DFT results

At the PBEsol level, LaRbKSbSe4 (No. 10) shows an average high-frequency dielectric constant of 7.356, a directionally averaged long-wavelength refractive index of 2.712 and a wavenumber of the lowest-lying optical phonon at the Brillouin zone centre (negative if imaginary) of 13.08 1/cm. According to PBEsol, GaInSTe (No. 6) (under biaxial strain of -1% in the (001) plane) (remark: doubtful) has an average high-frequency dielectric constant of 14.85 and a directionally averaged long-wavelength refractive index of 3.854.